First-principles data

## intermetallic AgCuGa [Cc, No. 9]
DFT-HSE06 results
density of states within about 0.2 eV of the Fermi level: 0.250 states/eV per atom

## intermetallic Ti₂PtPdGa₂ [P6̄m2, No. 187], at 4 GPa
r2SCAN-L results
density of states within about 0.2 eV of the Fermi level: 0.617 states/eV per atom